Simulation summary

We ran HISS on orthorhombic LuGaO3 (100) (slab thickness = 5.5 Å) and found that its computed Eg (direct) is 4.810 eV.

We ran HSE12s on orthorhombic LaBrI2 (Cmcm) and found that its computed Eg (direct) is 3.394 eV.

We ran HSE06 on the (11-20) surface of In4GaAsSb4 (R3m) (9.0 Å film) and found that its computed Eg (direct) is 1.291 eV.

When tetragonal Rb2TiCl4Br2 (101) (I4/mmm) (slab thickness = 11.7 Å) is calculated with PBEsol, the computed Eg (direct) is 1.868 eV.